## NiMo2Si2 [C2/m]
DFT (r2SCAN) results
shortest distance from Si to its first shell of neighbours: 2.155 Å
longest distance from Si to its first shell of neighbours: 2.770 Å

## ZrTi2NiSi4 [Pm]
DFT-PBEsol results
shortest distance from Si to its first shell of neighbours: 2.234 Å
longest distance from Si to its first shell of neighbours: 2.763 Å